Simulation summary

At the PBE+D3(BJ) level, Sn substituting for Ga (site 2 of 4) in Ga4Se3S (P3m1) (1 in 16) (remark: doubtful) shows a M_tot per cell of 0.221 μ_B and a highest spin magnetic moment among all atomic sites of 0.015 μ_B.